Simulation summary

At the r2SCAN+rVV10 level, TaNb2WC4 [R3m] shows a formation enthalpy of -0.49 eV/atom.

At the DFT (LDA) level, Nb₄Se₃S₅ [Cm, monoclinic] (Cm-ordered, unlike-pair fraction 58%) (remark: doubtful: it includes the strain energy of another functional's geometry) shows a formation enthalpy of -1.03 eV/atom.

At the TM level, W₄Ru₂CoCu [Amm2, orthorhombic] (remark: doubtful: it includes the strain energy of another functional's geometry) shows a formation enthalpy of 0.15 eV/atom.

At the RPA@r2SCAN level, FeRu₃ [Pmm2, orthorhombic] shows a formation enthalpy of 0.06 eV/atom.